Formula, System, Method, Remark, Infrared intensity per cell for polarization perpendicular to the surface [km/mol]
adsorbate-free Mo(110), "band of the antisymmetric C-H stretch of CH3 bonded to N (2 modes per cell) at the reacting site before the step NMe2* → NMe* + CH3* (earlier: NMe2 is adsorbed alone), cell covering 1.1 square nanometres", rev-vdW-DF2, not checked against measurements, 1.7
amorphous Si3N4 with 4.3 NH2 and 4.3 NH per nm², "band of the rock of CH3 bonded to N (mixed with the antisymmetric deformation of CH3 bonded to N; the highest in wavenumber of 4 such; 2 modes per cell) at the reacting site after the step N-H* + Hf(NMe2)4 → N-Hf(NMe2)3* + HNMe2, 1.2 nm² cell", DFT-PBEsol, "not checked against measurements; one small patch, and a learned potential made the glass; the product may have lower forms", 22